## tetragonal Cu-Au-Ag-In compound CuAuAgIn (P4/mmm), superlattice with a 1 + 1 repeat
PET-MAD-S 1.6 (machine-learned potential) results
compression modulus: 96 GPa

## monoclinic tin lead phosphide (SnPbP2) (P2/c), superlattice with a 2 + 2 repeat
MACE-MPA-0 (machine-learned potential) results
compression modulus: 38 GPa

## HfZrGeSiO8 (I-4), 1 + 1 superlattice
MACE-MPA-0 (machine-learned potential) results
compression modulus: 216 GPa

## orthorhombic Co-Pt-Pd-Ni compound CoPtPdNi (Pmmm)
EAM (force field) results
compression modulus: 210 GPa